Calculated properties

formula	space group	method	result
K2MoCl6 (potassium molybdenum chloride)	C2/m, no. 12	r2SCAN+U+rVV10 shifted to the HSE06 gap	calculated onset above band gap 0.22 eV; onset of direct absorption at 10 per μm 2.52 eV; direct absorption at 589 nm 0.0054 per μm; efficiency of an ideal solar cell 0.5 μm thick by direct absorption 14.5 %
ordered Ta0.75Nb0.25Zn2	P3m1, no. 156	r²SCAN	energy of formation -0.2 eV/atom
K2NiF4-type Cs2AgF4	I4/mmm, no. 139	r²SCAN	daylight through a 10 nm film 98 %; width of hyperbolic range 0.47 eV; mean interband ε2 from 800 to 2500 nm 1.6
CuInF5	C2/c	r²SCAN	net moment 0.0 μB/atom